Calculated properties

| Crystal | Symmetry | Functional | Remark | Result |
|---|---|---|---|---|
| LuGaO3 | R-3c | WC | - | computed energy gap 3.5 eV |
| Sr4ZnAl | P4/mmm | HSE06 | doubtful | density of states N(E) averaged over approximately EF ± 0.2 eV 0.637 states/eV per atom |
| La5YAu4Ag2 | I4mm | r2SCAN | without LO-TO splitting | highest phonon wavenumber at q = 0 (without LO–TO splitting) 128 1/cm |
| InGa4Al2P7 | R3m | r2SCAN | - | lowest Γ-point phonon frequency excluding acoustic modes (imaginary reported as negative) 43.67 1/cm; lattice thermal conductivity at room temperature, averaged over x, y and z 35.73 W/(m K); phonon thermal conductivity κph in the plane normal to c at room temperature 42.30 W/(m K); orientation-averaged phonon thermal conductivity at room temperature for isotopically pure material 36.71 W/(m K) |